First-principles data

Mg₂Hg₄Se₃S₃ (P1); r2SCAN; V/N: 26.5 A^3/atom
Ag₂CdSiS₄ (I4̄2m); PBEsol; formation energy from the elements: -0.47 eV atom⁻¹
InSbS₃ (C2/m), biaxial ε∥ = +1%, (100) plane; LDA; strain energy Es: 1.526 meV/atom; mean in-plane stress σ∥ (positive = tensile): 1.040 GPa
Na₃Sr₃Zn₃BiAs₂ (Imm2); PBEsol; V/N: 25.6 A^3/atom
SrZn₂In (F4̄3m), lattice fixed to that of SrMg₂In; LDA (VWN) (remark: doubtful); Fermi-surface average of vF: 7.291 10⁵ m/s
RhPtZnGa (Pmmm); r²SCAN+D3(BJ)-ATM; formation energy from the elements: -0.66 eV atom⁻¹
SnGe₅Si₂ (R3m); optB88-vdW; density of electronic states g(E) within roughly 0.2 eV on either side of the Fermi level: 0.035 states/eV per atom
Cs₂NaIrCl₆ (Fm3̄m), +0.8% [110] uniaxial strain; HSE06; calculated minimum direct band gap: 3.069 eV